{"formula": "diamond cubic silicon", "case": "substitutional gallium dopant adjacent to a substitutional indium dopant, spin magnetic moments of 0 and 1 μB in charge states 0 and -1, respectively", "xc": "HISS", "remark": "such values missed their lab check", "photoluminescence linewidth at 0 K for recombination of a conduction-band electron with the defect in charge state 0 [eV]": 0.17, "free-to-bound emission linewidth at 0 K (hole capture in charge state -1) [eV]": 0.14}
{"formula": "cubic carbon", "sg": "Fd-3m", "case": "magnesium–vacancy pair, spin magnetic moments of 2 and 1 μB in charge states -2 and -3, respectively", "xc": "r2SCAN meta-GGA", "remark": "an unsure charge correction; such values missed their lab check", "photoluminescence linewidth at 0 K for recombination of a conduction-band electron with the defect in charge state -2 [eV]": 0.11, "free-to-bound emission linewidth at 0 K (hole capture in charge state -3) [eV]": 0.11}
{"formula": "bixbyite In2O3", "sg": "Ia-3", "case": "N on O's site next to a vacancy of O, net spin 0 μB at charge +3 and 1 μB at charge +2, in a metastable form at charge +2", "xc": "HISS", "remark": "one charge is never the lowest (negative U); the pair isn't bound at some charges; the host also self-traps holes; such values missed their lab check", "free-to-bound emission linewidth at 0 K (hole capture in charge state +2) [eV]": 0.42}
{"formula": "w-aluminum nitride", "case": "sulfur-for-nitrogen substitution adjacent to the aluminum vacancy, spin magnetic moments of 3 and 2 μB in charge states +1 and 0, respectively", "xc": "DD-r2SCAN", "remark": "the spin is unsure; such values missed their lab check", "photoluminescence linewidth at 0 K for recombination of a conduction-band electron with the defect in charge state +1 [eV]": 0.56, "free-to-bound emission linewidth at 0 K (hole capture in charge state 0) [eV]": 0.59}
{"formula": "4H-silicon carbide", "sg": "P63mc", "case": "magnesium-for-silicon substitution adjacent to a carbon self-interstitial, Si site with quasi-cubic stacking, spin magnetic moments of 1 μB in the +1 charge state and 0 μB in the 0 charge state, with the 0 state in a metastable atomic configuration", "xc": "DD-r2SCAN", "remark": "it has rearranged away from the named sites; such values missed their lab check", "photoluminescence linewidth at 0 K for recombination of a conduction-band electron with the defect in charge state +1 [eV]": 0.42}
{"formula": "zinc blende Si0.5Ge0.5", "case": "silver-for-silicon substitution, ordered alloy, total magnetic moment 2 μB for q = -1 and 1 μB for q = -2", "xc": "HSE06 hybrid DFT", "remark": "the spin is unsure; such values missed their lab check", "free-to-bound emission linewidth at 0 K (hole capture in charge state -2) [eV]": 0.09}
{"formula": "ferroelectric orthorhombic hafnium oxide", "case": "carbon-for-oxygen substitution, at the O site with 4 Hf neighbors (average distance 2.18 Å), spin moment 1 μB in the +5 charge state and 0 μB in the +4 charge state", "xc": "HISS", "remark": "it has rearranged away from the named sites; one charge is never the lowest (negative U); an unsure charge correction; a lower structure may be missing; such values missed their lab check", "photoluminescence linewidth at 0 K for recombination of a conduction-band electron with the defect in charge state +5 [eV]": 0.68}
{"formula": "sphalerite zinc telluride", "case": "antimony-for-zinc substitution, spin magnetic moments of 1 and 0 μB in charge states +2 and +1, respectively", "xc": "r2SCAN meta-GGA", "remark": "one charge would lose its carrier to a band; such values missed their lab check", "photoluminescence linewidth at 0 K for recombination of a conduction-band electron with the defect in charge state +2 [eV]": 0.13}
{"formula": "monoclinic ZrO2", "sg": "P21/c", "case": "Sb on Zr's site, net spin 0 μB at charge +1 and 1 μB at charge 0", "xc": "r2SCAN meta-GGA", "remark": "one charge is never the lowest (negative U); the host also self-traps holes; such values missed their lab check", "free-to-bound emission linewidth at 0 K (hole capture in charge state 0) [eV]": 0.56}
{"formula": "α-quartz silica", "sg": "P3221", "case": "aluminum-for-silicon substitution adjacent to a germanium-for-silicon substitution, spin magnetic moments of 1 and 0 μB in charge states 0 and -1, respectively", "xc": "HISS", "remark": "such values missed their lab check", "photoluminescence linewidth at 0 K for recombination of a conduction-band electron with the defect in charge state 0 [eV]": 0.74}
{"formula": "sinoite (disilicon dinitride oxide)", "case": "chromium-for-silicon substitution, spin magnetic moments of 3 and 4 μB in charge states -1 and -2, respectively", "xc": "HSE06 hybrid DFT", "remark": "such values missed their lab check", "free-to-bound emission linewidth at 0 K (hole capture in charge state -2) [eV]": 0.61}
{"formula": "alpha-alumina", "sg": "R-3c", "case": "interstitial molybdenum atom, spin magnetic moments of 1 and 0 μB in charge states +1 and 0, respectively", "xc": "HSE06 hybrid DFT", "remark": "such values missed their lab check", "photoluminescence linewidth at 0 K for recombination of a conduction-band electron with the defect in charge state +1 [eV]": 0.73, "free-to-bound emission linewidth at 0 K (hole capture in charge state 0) [eV]": 0.74}
{"formula": "beta-Si3N4", "sg": "P63/m", "case": "Hf on Si's site next to a vacancy of N, on the N site with 3 Si neighbours at a mean 1.73 Å, net spin 0 μB at charge -1 and 1 μB at charge -2, in a metastable form at charge -2", "xc": "HISS", "remark": "such values missed their lab check", "free-to-bound emission linewidth at 0 K (hole capture in charge state -2) [eV]": 0.52}
{"formula": "rutile titanium dioxide", "case": "iridium-for-titanium substitution, spin magnetic moments of 1 and 0 μB in charge states 0 and -1, respectively", "xc": "HSE06 hybrid DFT", "remark": "depends on the cell's size; the host also self-traps holes; such values missed their lab check", "free-to-bound emission linewidth at 0 K (hole capture in charge state -1) [eV]": 0.43}
{"formula": "hexagonal La2O3", "sg": "P-3m1", "case": "Ti on La's site, net spin 1 μB at charge 0 and 0 μB at charge -1, in a metastable form at charge 0", "xc": "DD-r2SCAN", "remark": "the spin is unsure; a lower electronic state was found; one vibration describes it poorly; the host also self-traps holes; such values missed their lab check", "free-to-bound emission linewidth at 0 K (hole capture in charge state -1) [eV]": 0.38}
{"formula": "HfZrO4", "sg": "Pc", "case": "Ta on Hf's site next to interstitial H, net spin 0 μB at charge 0 and 1 μB at charge -1, in a metastable form at charge -1", "xc": "HSE06 hybrid DFT", "remark": "the host also self-traps holes; such values missed their lab check", "free-to-bound emission linewidth at 0 K (hole capture in charge state -1) [eV]": 0.54}
{"formula": "zinc-blende InP", "sg": "F-43m", "case": "Mo on In's site, net spin 2 μB at charge +1 and 1 μB at charge 0", "xc": "HISS", "remark": "such values missed their lab check", "photoluminescence linewidth at 0 K for recombination of a conduction-band electron with the defect in charge state +1 [eV]": 0.12, "free-to-bound emission linewidth at 0 K (hole capture in charge state 0) [eV]": 0.12}
{"formula": "zinc blende gallium arsenide", "case": "silicon-for-arsenic substitution adjacent to the gallium vacancy, spin magnetic moments of 0 and 1 μB in charge states -2 and -3, respectively", "xc": "HISS", "remark": "the pair isn't bound at some charges; such values missed their lab check", "photoluminescence linewidth at 0 K for recombination of a conduction-band electron with the defect in charge state -2 [eV]": 0.14, "free-to-bound emission linewidth at 0 K (hole capture in charge state -3) [eV]": 0.13}
{"formula": "beta-gallium oxide", "case": "carbon-for-oxygen substitution adjacent to an interstitial hydrogen atom, at the O site with 3 Ga neighbors (average distance 1.91 Å), spin moment 1 μB in the 0 charge state and 0 μB in the -1 charge state", "xc": "DD-r2SCAN", "remark": "one charge is never the lowest (negative U); the host also self-traps holes; such values missed their lab check", "free-to-bound emission linewidth at 0 K (hole capture in charge state -1) [eV]": 0.55}
{"formula": "zinc blende gallium phosphide", "case": "palladium-for-gallium substitution, spin magnetic moments of 2 and 3 μB in charge states +1 and 0, respectively", "xc": "DD-r2SCAN", "remark": "the spin is unsure; such values missed their lab check", "photoluminescence linewidth at 0 K for recombination of a conduction-band electron with the defect in charge state +1 [eV]": 0.13}
{"formula": "diamond-cubic germanium", "sg": "Fd-3m", "case": "substitutional indium dopant adjacent to a substitutional indium dopant, spin magnetic moments of 1 and 0 μB in charge states -1 and -2, respectively", "xc": "HSE06 hybrid DFT", "remark": "the pair isn't bound at some charges; such values missed their lab check", "free-to-bound emission linewidth at 0 K (hole capture in charge state -2) [eV]": 0.11}
{"formula": "rock salt magnesium oxide", "case": "magnesium vacancy, spin magnetic moments of 1 and 0 μB in charge states -1 and -2, respectively", "xc": "DD-r2SCAN", "remark": "such values missed their lab check", "photoluminescence linewidth at 0 K for recombination of a conduction-band electron with the defect in charge state -1 [eV]": 0.78, "free-to-bound emission linewidth at 0 K (hole capture in charge state -2) [eV]": 0.61}
{"formula": "tetragonal rutile tin dioxide", "case": "iridium-for-tin substitution, spin magnetic moments of 2 and 1 μB in charge states +1 and 0, respectively", "xc": "HISS", "remark": "such values missed their lab check", "photoluminescence linewidth at 0 K for recombination of a conduction-band electron with the defect in charge state +1 [eV]": 0.52, "free-to-bound emission linewidth at 0 K (hole capture in charge state 0) [eV]": 0.51}
{"formula": "zinc blende ZnS", "case": "gold-for-zinc substitution, spin magnetic moments of 1 and 0 μB in charge states 0 and -1, respectively", "xc": "r2SCAN meta-GGA", "remark": "such values missed their lab check", "photoluminescence linewidth at 0 K for recombination of a conduction-band electron with the defect in charge state 0 [eV]": 0.16, "free-to-bound emission linewidth at 0 K (hole capture in charge state -1) [eV]": 0.15}